{"compound": "MnIr₃O₈", "space_group": "R3̄m", "method": "rev-vdW-DF2", "net magnetic moment μ [μ_B/atom]": 0.20}
{"compound": "Ba₂BiTaO₆", "space_group": "Amm2", "method": "rSCAN", "remark": "doubtful: it includes the strain energy of another functional's geometry", "formation energy per atom [eV atom⁻¹]": -2.69}
{"compound": "CuCd₂GaTe₄", "space_group": "I4̄2m", "method": "HSE06", "unit-cell parameter a [Å]": 6.287, "unit-cell parameter c [Å]": 12.70, "D_calc [g/cm3]": 5.747, "average nearest-neighbor distance [Å]": 2.685}
{"compound": "LuAsO4", "space_group": "I41/a", "method": "PBEsol", "formation energy per atom [eV atom⁻¹]": -2.42}
{"compound": "ZrFeH", "space_group": "Pmma", "method": "rVV10", "remark": "without LO-TO splitting", "ω_max(Γ) [1/cm]": 1352}
{"compound": "MnRuPt₆", "space_group": "Fm3̄m", "method": "PBEsol+DMFT", "maximum dynamically screened moment of a d shell in the paramagnetic state [μ_B]": 4.066, "maximum instantaneous local moment of a d shell [μ_B]": 4.153}
{"compound": "SrCaMgPAs", "space_group": "Cmc21", "system": "+1.2% biaxial strain in the (100) plane", "method": "PBEsol+D3(BJ)", "direction-averaged hole mass mh (harmonic mean) [m_e]": 0.512}
{"compound": "SrRuTeO₆", "space_group": "P3̄1c", "method": "N12", "formation energy per atom [eV atom⁻¹]": -1.53}
{"compound": "MnAu₄Mg₃", "space_group": "I4/mmm", "system": "(001)-plane biaxial strain: +2.25%", "method": "PBEsol+SOC", "net magnetic moment μ [μ_B/atom]": 0.50}
{"compound": "K₂MnF₄", "space_group": "Fmmm", "method": "LDA", "remark": "doubtful", "direction-averaged hole mass mh (harmonic mean) [m_e]": 6.486}
{"compound": "InNiF₃", "space_group": "Pm3̄m", "method": "mBJ", "computed energy gap [eV]": 2.98}
{"compound": "LaFeCo", "space_group": "Imma", "method": "r2SCAN", "density of states N(E) averaged over approximately EF ± 0.2 eV [states/eV per atom]": 0.803, "spin polarisation near the Fermi level [%]": -47.69, "max. atomic spin moment ms [μ_B]": 2.668}
{"compound": "ordered Sn₀.₂₅Si₀.₇₅BiS", "space_group": "P1", "method": "M06-HF", "remark": "doubtful: the step to a band edge, which was taken from another method's bands, may not hold here", "computed energy gap [eV]": 4.65}
{"compound": "MoFe2B4", "space_group": "Immm", "method": "PBEsol", "density of states N(E) averaged over approximately EF ± 0.2 eV [states/eV per atom]": 0.536, "spin polarisation near the Fermi level [%]": -63.12, "max. atomic spin moment ms [μ_B]": 0.697}
{"compound": "ZnS", "space_group": "P6₃mc", "system": "+2.25% [11̄00] uniaxial strain, lateral dimensions fixed", "method": "r2SCAN", "effective mass of electrons [m_e]": 0.19, "observed": "unstrained ZnS (phase not stated): electron mass = 0.28 m_e (300 K)"}
{"compound": "palmierite-type Ba3Nb2O8", "space_group": "R-3m", "system": "-1% biaxial strain in the (0001) plane", "method": "PET-OMat-S+D3(BJ) (machine-learned potential)", "strain energy per atom [meV atom⁻¹]": 1.026, "average in-plane stress (tensile positive) [GPa]": -0.944}
{"compound": "TiTa₃", "space_group": "Fm3̄m", "method": "EAM (force field)", "cell volume per atom [Å^3/atom]": 17.9}
{"compound": "M'-type LuTaO₄", "method": "HSE06", "computed Eg (direct) [eV]": 6.027}
{"compound": "AgAl₂Se₄", "space_group": "P4̄2m", "system": "in the unit cell of AgAl₂Te₄", "method": "r2SCAN", "elastic stiffness constant C33 [GPa]": 18.36, "elastic stiffness constant C44 [GPa]": 12.72, "ν_VRH": 0.131, "longitudinal sound velocity vl (polycrystalline) [km s⁻¹]": 2.750, "aggregate shear-wave velocity VS [km s⁻¹]": 1.792, "Debye temperature from elastic wave velocities [K]": 184.3}
{"compound": "Se₂S", "space_group": "P2₁", "system": "at 2 GPa", "method": "r2SCAN+D3(BJ)", "effective mass of electrons [m_e]": 0.35}
{"compound": "ordered Au₂Sn₀.₅Ge₀.₅Sb", "space_group": "Cmmm", "method": "PET-MAD-S 1.6 (machine-learned potential)", "total-energy difference E − E(ordered P2/m) [meV atom⁻¹]": -4.866}
{"compound": "Co₇Pd₂", "space_group": "P3̄1m", "method": "PET-OMat-S (machine-learned potential)", "compression modulus [GPa]": 162}
{"compound": "Na₃CrH₆", "space_group": "C2/m", "method": "HSE06", "computed energy gap [eV]": 4.50}
{"compound": "ordered Hf₀.₂₅Zr₀.₇₅Se₁.₅Te₀.₅", "space_group": "P3m1", "system": "at 4.5 GPa", "method": "HSE06", "computed energy gap [eV]": 0.00}